Task: estimate the DFT (r2SCAN) result for dilute substitutional calcium on the tungsten site in CW<sub>2</sub> (P-31m, No. 162) (remark: with a chemical potential of 0.0 eV for the replaced atom).
Answer: heat of solution from its element 1.03 eV

Q: What does DFT (r2SCAN) give for a dilute Si solute in GaTi3N2 (P63/mmc) (remark: it replaces Ga; with a chemical potential of -0.75 eV for the replaced atom)?
A: The heat of solution from its element is -0.76 eV.

Task: estimate the DFT (r2SCAN) result for a dilute Zr solute in Ta (Im-3m) (remark: it replaces Ta).
Answer: heat of solution from its element 0.61 eV, heat of solution at saturation 0.61 eV, change of volume 4.1 Å³ per solute atom and strongest binding with a neighbouring vacancy 0.54 eV